Calculations on the reaction Ga-O + NH3 → Ga-NH2 + H-O of one molecule with one Ga-O bond in a-InGaZnO4 (one typical bond, r(Ga–O) = 1.84 Å, CN(attacked Ga) = 4 O, CN(leaving O) = 2 Ga + 1 Zn, θ at O = 118°, 122° relative to the bond) with r²SCAN+rVV10 (remark: a learned potential made the glass; other bonds change too) yield a zero-point vibrational energy correction for the pre-reactive complex with respect to the separated molecule and glass of 0.16 eV.
With r²SCAN+rVV10, we obtain for the reaction Si-O + HBr → Si-Br + H-O of one molecule with one Si-O bond in non-crystalline SiO2 with 1 mol of OH per 6 mol of Si (simulation cell Si36O75H6) (for one representative 1.61 Å Si–O bond, attacked Si coordinated by 4 O, leaving O by 2 Si, Si–O–Si angle 156°) (remark: the glass is a bond-switching model) a zero-point vibrational energy correction for the pre-reactive complex with respect to the separated molecule and glass of 0.05 eV, a ZPE correction to the barrier measured from the separated reactants (free gas and empty glass) of 0.08 eV and a ZPE(products) − ZPE(free reactant molecule) − ZPE(empty glass) of 0.13 eV.
With r²SCAN+rVV10, we obtain for the reaction Si-Si + HBr → Si-Br + H-Si of one molecule with one Si-Si bond in a-SiO_x with x = 1.75 (simulation cell: Si40O70) (at one representative 2.32 Å bond, attacked Si coordinated to 3 O and 1 Si, leaving Si coordinated to 2 O and 2 Si at 106°, 106° and 117° to that bond) (remark: the glass is a bond-switching model) a zero-point vibrational energy correction for the pre-reactive complex with respect to the separated molecule and glass of 0.07 eV.